Calculated properties

crystal, case, method, remark, result
α-GaN, "substitutional P on the N site neighboring F at an interstitial site (P_N–F_i), net spin 1 μB at charge 0 and 0 μB at charge -1", r2SCAN, "one charge is never the lowest (negative U); such barriers missed their lab check, and real ones can be far lower", "classical e⁻ capture barrier (CCD curve crossing, q_initial = 0) 0.15 eV"
cubic Y2O3, "substitutional Hf on the Y site neighboring substitutional Hf on the Y site (Hf_Y–Hf_Y), charge -1, spin 1/2, on the Y site with 6 O at a mean 2.28 Å and the Y site with 6 O at a mean 2.28 Å, about C1 symmetry, nucleus: Y with 6 O at 2.25 to 2.36 Å, 3.77 Å from the atom with the most spin", r2SCAN on HSE06 geometries, "hardly checked against measurements for such a metal; the orbital term is left out, and may be large; the isotropic part lacks core polarization", A_iso(⁸⁹Y) -25.3 MHz; anisotropic ⁸⁹Y hyperfine parameter b (A∥ = a + 2b) -3.74 MHz
W at the coincidence interface of Cu(111) with Si-terminated 3C-SiC(111), "one solute atom per 0.72 nm², matched at 13:9 surface cells, rotated by 13.9°, SiC strained by -1.4% and -1.4%", PBEsol, "the same calculation in r2SCAN missed its lab check; an idealized interface, with no sites tried inside the SiC; the conductor would break within itself first", "Rice-Wang ΔW_sep per solute, solute retained on the cleaved Cu surface (< 0 embrittling) 0.94 eV"
the reaction SiHCl3* → SiCl3* + H* on Si-terminated NbSi2(10-12) precovered with 5.2 I per nm², 1.53 nm² cell, RPBE//rev-vdW-DF2, "the surface itself rearranges; the reactant is unbound in this method, so this means little", "forward barrier E_a,fwd, referenced to the adsorbed reactant 1.34 eV"
"HfO2:Y (Pca2₁, Y on 6.25% of cation sites, 1.56% of O sites vacant for charge balance), dopants filling adjacent (010) cation planes in turn", "stress-free, Hf30Y2O63 cell", PBEsol, not checked against measurements, Hill-averaged bulk modulus 209 GPa; G_VRH 104 GPa
amorphous 5:1:3 indium-gallium-zinc oxide, "In atom (with a share of the trapped electrons; neighbours O at 2.14, 2.21, 2.25, 2.35 and 2.48 Å; nearest metal In at 2.84 Å; 2.5 Å from the defect) at interstitial H (charge -1; as a hydroxyl; nearest metals In at 2.5 Å, In at 2.5 Å, Zn at 2.5 Å, In at 2.6 Å and In at 2.7 Å)", LAK ΔSCF on r2SCAN geometries, "not checked against measurements; a learned potential made the glass; it may ionize in a larger cell; metals trap two of the electrons, and in HSE06 such forms are almost never as stable as charge +1; includes a lasting rearrangement of the glass; without the cell's charged background, about 0.2 eV higher per unit of positive charge", In 3d binding energy relative to the average for indium in the defect-free film -0.72 eV
hydroxyl-terminated α-Al2O3(0001) with 15.3 bridging OH groups per nm², "etch step *Al + *OH + HF(g) + H2O(g) → *Al-F + H2O(g) + H2O(g) (HF turning OH into H2O, with H2O as the proton's relay), 1.37 nm² cell", ωB97M-V//r2SCAN+rVV10, not checked against measurements; a lower path may exist; a surface atom is also pulled from its site, "activation energy from the adsorbed state 1.57 eV; relative energy of the transition state, with the separated reactants as zero 0.35 eV; E_TS − E_products(ads) 0.38 eV"
amorphous ternary oxide containing indium and gallium in a mole ratio of 1 to 1, "O atom (neighbours Ga at 2.01 Å (which has 5 O), In at 2.16 Å (5 O), In at 2.24 Å (4 O), In at 2.34 Å (6 O); 2.62 Å from the defect) at an O vacancy (charge +2; the missing O was bonded to 2 In and 1 Ga; nearest metals In at 2.3 Å, In at 2.4 Å, Ga at 3.3 Å, In at 3.4 Å and In at 3.6 Å)", r2SCAN with a full core hole, such values missed their lab check; a learned potential made the glass, O K-edge absorption onset shift relative to the same atom without the defect -0.48 eV; O K-edge absorption centroid shift relative to the same atom without the defect -0.21 eV